Computed values

We ran DFT-PBEsol on CdInLiSe3 (Cm) (remark: without LO-TO splitting) and found that its top zone-centre optical mode is 382 cm-1.

We ran DFT-PBEsol on Ba2PbS3 (P-3m1) (remark: without LO-TO splitting) and found that its top zone-centre optical mode is 234 cm-1.

When SrZn5 (P6/mmm) is calculated with DFT-PBEsol (remark: without LO-TO splitting), the top zone-centre optical mode is 219 cm-1.

When Ag5Pb (R32) is calculated with EAM (force field) (remark: without LO-TO splitting), the top zone-centre optical mode is 143 cm-1.